Computed values

Si-site W (W_Si) in 4H-carborundum (4H polytype, charge +1, spin 1/2, on the quasi-cubic site of Si, about Cs symmetry, nucleus: Si with 4 C at 1.87 to 1.90 Å, 3.09 Å from the atom with the most spin) was studied in HSE06 hybrid DFT (remark: the isotropic part lacks core polarization), where its ²⁹Si isotropic hyperfine coupling constant equals -68.9 MHz and its ²⁹Si anisotropic hyperfine parameter b (with A∥ = a + 2b) equals -3.93 MHz.
Sb on Si's site next to interstitial C in diamond cubic Si (Fd-3m) (charge 0, spin 1/2, about Cs symmetry, nucleus: Si with 4 Si at 2.34 to 2.36 Å, 5.69 Å from the atom with the most spin, mean of 2 alike) was studied in HSE06 hybrid DFT (remark: the isotropic part lacks core polarization), where its ²⁹Si isotropic hyperfine coupling constant equals -13.5 MHz and its ²⁹Si anisotropic hyperfine parameter b (with A∥ = a + 2b) equals -1.02 MHz.
N-site C paired with an O interstitial (C_N–O_i) in beta-trisilicon tetranitride (charge 0, spin 1/2, on the N site with 3 Si at a mean 1.74 Å, about Cs symmetry, nucleus: Si with 3 N at 1.72 to 1.73 Å and 1 C at 1.89 Å, 2.54 Å from the atom with the most spin, mean of 2 alike) was studied in HSE06 hybrid DFT (remark: the isotropic part lacks core polarization), where its ²⁹Si isotropic hyperfine coupling constant equals -113 MHz and its ²⁹Si anisotropic hyperfine parameter b (with A∥ = a + 2b) equals -10.4 MHz.
Within PBEsol on HSE06 geometries, O-site C paired with O-site N (C_O–N_O) in α-quartz silicon(IV) oxide (charge 0, spin 1/2, about C1 symmetry, nucleus: Si with 4 O at 1.61 Å, 4.4 Å from the atom with the most spin) (remark: the isotropic part lacks core polarization) is found to have a ²⁹Si isotropic hyperfine coupling constant of -9.54 MHz and a ²⁹Si anisotropic hyperfine parameter b (with A∥ = a + 2b) of -0.69 MHz.
An O antisite on the N site (O_N) in sinoite (disilicon dinitride oxide) (charge -2, spin 1/2, about C1 symmetry, nucleus: Si with 1 O at 1.64 Å and 3 N at 1.71 to 1.73 Å, 3.17 Å from the atom with the most spin) was studied in r2SCAN on HSE06 geometries (remark: this charge is never the stable one; the isotropic part lacks core polarization), where its ²⁹Si isotropic hyperfine coupling constant equals -49.9 MHz and its ²⁹Si anisotropic hyperfine parameter b (with A∥ = a + 2b) equals -2.62 MHz.